Calculated properties

Task: estimate the rev-vdW-DF2 result for the band of the bend of OH bonded to two Zn (mixed with the bend of OH bonded to Ga and In; the lower in wavenumber of 2 such; one mode per cell) at the reacting site after the step O-H* + O-WF5* → (O)2WF4* + HF (earlier: WF6 binds at O-H and loses F as HF) on amorphous InGaZnO4 with 6.9 OH per nm² (1.2 nm² cell) (remark: such values missed their lab check in r2SCAN+rVV10; one small patch, and a learned potential made the glass; the product may have lower forms).
Answer: harmonic normal-mode frequency 696 1/cm

Q: What does HSE06 give for the (Ta_Hf + Sr_Hf) complex in ordered Hf0.5Zr0.5O2 (#7) (polar orthorhombic phase, Hf and Zr in alternate (001) planes, charge 0, spin 1/2, about C1 symmetry, nucleus: Hf with 7 O at 2.03 to 2.26 Å, 2.08 Å from the atom with the most spin) (remark: this charge is never the stable one; the isotropic part lacks core polarization)?
A: The ¹⁷⁷Hf HFC principal value Aii (lowest in magnitude) is -24.2 MHz, the intermediate-magnitude principal value of the ¹⁷⁷Hf hyperfine tensor is -25.8 MHz and the ¹⁷⁷Hf HFC principal value Aii (greatest in magnitude) is -27.5 MHz.

Task: estimate the r2SCAN result for an O atom (bonded to 3 Ga; 3.24 Å from the defect) at an O vacancy (charge +2; the missing O was bonded to 3 Ga; nearest metals Ga at 1.6 Å, Ga at 2.4 Å, Ga at 3.1 Å, In at 3.3 Å and Ga at 3.6 Å) in amorphous In-Ga mixed oxide with a molar In-to-Ga ratio of 1:5 (remark: not checked against measurements; a learned potential made the glass; includes a lasting rearrangement of the glass; without the cell's charged background, about 0.2 eV higher per unit of positive charge; with the core hole its sign may differ).
Answer: initial-state O 1s core-level shift (CLS) from the mean O binding energy in the defect-free film 0.83 eV and initial-state O 1s core-level shift (CLS) from the same atom's binding energy in the pristine structure -0.11 eV

Q: What does r2SCAN give for TiAl (titanium monoaluminide) (#123) (L1_0 structure, uniaxial strain normal to (001), lateral lattice fixed) (remark: run without spin, though a magnetic state lies lower at the highest stress; past the first instability in r2SCAN)?
A: The volume change at 42% tensile strain is 42.0 %.

Task: estimate the ωB97M-V//r2SCAN+rVV10 result for the reaction Ti* + 4 F* + 4 H2(g) → Ti vacancy + TiH4(g) + 4 HF(g) at a top Ti atom (originally bonded to 4 O and 2 F) on anatase TiO2(101) fluorinated to 10.3 F per nm² (simulation cell with a 1.16 nm² cross-section parallel to the surface) (remark: r2SCAN+rVV10 missed its lab check on which materials etch).
Answer: net reaction energy per atom removed 12.06 eV

Task: estimate the r2SCAN+rVV10 result for the etch step (*Ge)2(*GeI)GeI + HI(g) → (*Ge)(*GeI)GeI2 + *GeH (HI breaking the Ge-Ge back bond) on Ge(100)(2×1) with two I atoms per dimer (one on each Ge) (computational cell spanning 1.28 nm² in the surface plane) (remark: not checked against measurements).
Answer: initial-state adsorption energy Ead (negative for binding) -0.23 eV, relative energy of the product (separated reactants = 0) 1.08 eV and reaction energy ΔE at the best site identified (product minus isolated reactants) 0.92 eV

Q: What does PBE0-D3(BJ) on r2SCAN+rVV10 geometries give for the reaction Si-O + NH3 → Si-NH2 + H-O of one molecule with one Si-O bond in amorphous La2Si2O7 (at one 1.63 Å bond picked for a low transition state, with the attacked Si bonded to 4 O, and the leaving O to 1 Si and 2 La at angles of 100° and 130° to the bond) (remark: the same calculation in r2SCAN+rVV10 missed its lab check on reaction energies; a learned potential made the glass; other bonds change too; the search is unsure in glasses with a metal; includes a lasting rearrangement of the glass)?
A: The reaction energy ΔE referenced to the isolated molecule and the bare glass, negative if favorable is -0.30 eV.

Task: estimate the result of a mean-field microkinetic model on rev-vdW-DF2 (worse than guessing on published processes) for thermal ALD of IrAl on Al/Ir-terminated IrAl(110) from Ir(CH2CHCH2)3, then AlH3(N(CH3)3) (doses: 10 Pa for 2 s then 100 Pa for 10 s, with 5 s purges) (remark: this model missed its lab check; the model has no sink for the precursor's carbon, so any that stays limits growth; the cycles deposit an excess of the co-reactant's metal, with solid C favoured; the co-reactant alone keeps depositing its own metal).
Answer: net GPC (Ir, 200 °C) 0.012 atoms/nm²